1. gas-phase oxidative addition Ir(EtCp)(CO) + CH3OH → IrH(CH3O)(EtCp)(CO): transition-state theory with Eckart tunneling on r2SCAN-D4//ωB97X-D3(BJ) (remark: the same calculation in ωB97M-V missed its lab check on rates; needs a change of spin, so may be far slower; overstated, as the saddle lies below the reactants; may be far slower at low pressure; a path in another spin may be far faster; strong spin-orbit coupling is left out) singlet-channel log₁₀[k∞(100 °C)/(cm³ molecule⁻¹ s⁻¹)] -9.5, singlet-channel log₁₀[k∞(200 °C)/(cm³ molecule⁻¹ s⁻¹)] -10.4, singlet-channel log₁₀[k∞(300 °C)/(cm³ molecule⁻¹ s⁻¹)] -11.2, singlet-channel log₁₀[k∞(400 °C)/(cm³ molecule⁻¹ s⁻¹)] -11.8